HSE06 predicts that interstitial Co in α-Al2O3 (R-3c) (charge +1, spin 1, about S6 symmetry, nucleus: Co with 6 O at 2.05 Å and 2 Al at 2.18 Å, part of the defect and with the most spin) has a spin-up minus spin-down electron count in the atom's Voronoi cell of 1.840 electrons, a p contribution to the site's PAW-sphere spin magnetisation of 0.004 electrons and a d contribution to the site's PAW-sphere spin magnetisation of 1.837 electrons.

HSE06 gives substitutional vanadium in Ge (at the measured lattice, charge -1, spin 1, about Td symmetry, nucleus: V with 4 Ge at 2.46 to 2.47 Å, part of the defect and with the most spin) a spin-up minus spin-down electron count in the atom's Voronoi cell of 2.303 electrons, a s contribution to the site's PAW-sphere spin magnetisation of 0.025 electrons, a p contribution to the site's PAW-sphere spin magnetisation of 0.001 electrons and a d contribution to the site's PAW-sphere spin magnetisation of 2.085 electrons.

r2SCAN on HSE06 geometries predicts that a C vacancy defect next to a substitutional vanadium impurity at the Si site in 4H-SiC (P6<sub>3</sub>mc) (4H polytype, charge -2, spin 1/2, on the hexagonal site of C and the quasi-cubic site of Si, about Cs symmetry, nucleus: Si with 4 C at 1.84 to 1.92 Å, 3.26 Å from the atom with the most spin, mean of 2 alike) has a spin-up minus spin-down electron count in the atom's Voronoi cell of 0.009 electrons.

r2SCAN on HSE06 geometries predicts that a C–C defect pair (C<sub>B</sub>–C<sub>B</sub>) in BN (F-43m) (charge -1, spin 1/2, about C1 symmetry, nucleus: B with 4 N at 1.55 to 1.61 Å, 2.65 Å from the atom with the most spin) (remark: this charge is never the stable one) has a spin-up minus spin-down electron count in the atom's Voronoi cell of 0.017 electrons.

PBEsol on HSE06 geometries gives a Cu–Y defect pair (Cu<sub>i</sub>–Y<sub>Hf</sub>) in m-HfO<sub>2</sub> (charge -1, spin 1/2, about C1 symmetry, nucleus: Hf with 7 O at 2.04 to 2.26 Å, 4.28 Å from the atom with the most spin) (remark: this charge is never the stable one) a spin-up minus spin-down electron count in the atom's Voronoi cell of 0.024 electrons.

DD-PBE0 on HSE06 geometries predicts that Rh in an interstitial position (Rh<sub>i</sub>) in β-Si<sub>3</sub>N<sub>4</sub> (charge +2, spin 1/2, about Ci symmetry, nucleus: Si with 4 N at 1.70 to 1.78 Å, 2.81 Å from the atom with the most spin, mean of 2 alike) has a spin-up minus spin-down electron count in the atom's Voronoi cell of 0.000 electrons.

r2SCAN on HSE06 geometries gives Sr on Hf's site next to a vacancy of O in HfZrO4 (Pc) (polar orthorhombic phase, Hf and Zr in alternate (001) planes, charge -1, spin 1/2, on the O site with 2 Hf and 1 Zr at a mean 2.11 Å, about C1 symmetry, nucleus: Sr with 7 O at 2.33 to 2.89 Å, part of the defect, 3.67 Å from the atom with the most spin) a spin-up minus spin-down electron count in the atom's Voronoi cell of 0.153 electrons.

HSE06 gives an O–O defect pair (O<sub>P</sub>–O<sub>P</sub>) in InP (charge +1, spin 1/2, about Cs symmetry, nucleus: P with 4 In at 2.55 to 2.58 Å, 6.14 Å from the atom with the most spin) (remark: this charge is never the stable one) a spin-up minus spin-down electron count in the atom's Voronoi cell of 0.009 electrons and a p contribution to the site's PAW-sphere spin magnetisation of 0.005 electrons.

PBEsol on HSE06 geometries gives a substitutional Mo impurity at the Al site (Mo<sub>Al</sub>) in AlN (charge +1, spin 1, about C3v symmetry, nucleus: Mo with 4 N at 1.96 to 2.06 Å, part of the defect and with the most spin) a spin-up minus spin-down electron count in the atom's Voronoi cell of 1.440 electrons.

HSE06 predicts that Ru on Ga's site in zinc-blende GaP (F-43m) (charge -1, spin 1, about C3v symmetry, nucleus: P with 4 Ga at 2.35 to 2.37 Å, 5.95 Å from the atom with the most spin, mean of 6 alike) (remark: the ground state is unsure) has a spin-up minus spin-down electron count in the atom's Voronoi cell of 0.021 electrons, a s contribution to the site's PAW-sphere spin magnetisation of 0.004 electrons and a p contribution to the site's PAW-sphere spin magnetisation of 0.010 electrons.

DD-PBE0 on HSE06 geometries predicts that Si on La's site next to Zr on La's site in hexagonal La2O3 (P-3m1) (charge +1, spin 1/2, about Cs symmetry, nucleus: Zr with 5 O at 2.04 to 2.45 Å and 1 Si at 3.09 Å, part of the defect and with the most spin) (remark: this charge is never the stable one) has a spin-up minus spin-down electron count in the atom's Voronoi cell of 0.520 electrons.

DD-PBE0 on HSE06 geometries gives a Se–O defect pair (Se<sub>As</sub>–O<sub>As</sub>) in GaAs (charge +1, spin 1/2, about Cs symmetry, nucleus: As with 4 Ga at 2.43 to 2.46 Å, 6.32 Å from the atom with the most spin) (remark: this charge is never the stable one) a spin-up minus spin-down electron count in the atom's Voronoi cell of 0.013 electrons.

r2SCAN on HSE06 geometries predicts that Sr on Ga's site in β-Ga2O3 (C2/m) (charge +2, spin 3/2, on the Ga site with 6 O at a mean 2.00 Å, about Cs symmetry, nucleus: O with 2 Ga at 1.87 Å and 1 Sr at 2.34 Å, 3.82 Å from the atom with the most spin) (remark: a lower, rearranged state exists; a state with opposed spins is lower; the ground state is unsure) has a spin-up minus spin-down electron count in the atom's Voronoi cell of 0.496 electrons.

r2SCAN on HSE06 geometries gives interstitial Co in diamond cubic Si (Fd-3m) (charge 0, spin 1/2, about D3d symmetry, nucleus: Si with 4 Si at 2.35 to 2.36 Å, 3.55 Å from the atom with the most spin, mean of 6 alike) (remark: not HSE06's ground state) a spin-up minus spin-down electron count in the atom's Voronoi cell of 0.001 electrons.

PBEsol on HSE06 geometries gives a vacancy–La defect pair (v<sub>O</sub>–La<sub>Hf</sub>) in HfSiO<sub>4</sub> (I4<sub>1</sub>/amd) (charge 0, spin 1/2, about Cs symmetry, nucleus: La with 7 O at 2.30 to 2.46 Å, part of the defect, 3.57 Å from the atom with the most spin) (remark: this charge is never the stable one) a spin-up minus spin-down electron count in the atom's Voronoi cell of 0.081 electrons.

DD-PBE0 on HSE06 geometries predicts that Pt on Zr's site in monoclinic ZrO2 (P21/c) (charge -1, spin 1/2, about C1 symmetry, nucleus: Pt with 6 O at 1.98 to 2.29 Å, part of the defect and with the most spin) (remark: this charge is never the stable one) has a spin-up minus spin-down electron count in the atom's Voronoi cell of 0.653 electrons.